First-principles data

Ca at the Al position in wurtzite AlN (charge +1, spin 1, about Cs symmetry, nucleus: Ca with 5 N at 2.16 to 2.85 Å, part of the defect, 2.23 Å from the atom with the most spin) was studied in hybrid DFT (HSE06) (remark: the isotropic part lacks core polarization), where its smallest-magnitude principal value of the ⁴³Ca hyperfine tensor equals -14.3 MHz, its ⁴³Ca principal hyperfine constant A2 (middle in magnitude) equals -21.8 MHz and its largest-magnitude principal value of the ⁴³Ca hyperfine tensor equals -27.8 MHz.